Simulation summary

At the LDA level, ZrWIr₆ in P4/mmm shows a formation enthalpy of -0.59 eV/atom. At the r2SCAN level, GaAlNP in R3m (-0.5% equibiaxial strain in (0001)) shows a lowest zone-center optical phonon frequency (negative if imaginary) of 106.9 cm-1.